Computed values

free-standing ZrO2 slab (parent phase: polar orthorhombic Pca21, orientation: (001), cation layers: 6), polar c direction, each 53 Å² 1×2 cell carrying 2 OH⁻ on its positive polar surface and as many H⁺ on its negative one, with 1 Ge in place of Zr in the outermost cation plane on the negative side | r²SCAN on r²SCAN+rVV10 geometries (remark: the same calculation in r2SCAN+rVV10 missed its lab check) | segregation energy from the film's middle (negative if favorable): -1.308 eV per Ge